DFT results

indium titanium sulfide InTiS<sub>2</sub> (R-3m) | r²SCAN | mean atomic volume 21.3 Å³ per atom
strontium cobalt copper phosphide Sr<sub>2</sub>CoCuP<sub>2</sub> (P-6m2) | r²SCAN | K/μ 1.48 | longitudinal wave speed c<sub>L</sub> 5.20 km/s | transverse elastic wave velocity v<sub>t</sub> 3.10 km/s | average sound speed v<sub>avg</sub> 3.43 km/s | Debye temperature θ<sub>D</sub> 371 K | lower limit of lattice thermal conductivity 0.84 W/m·K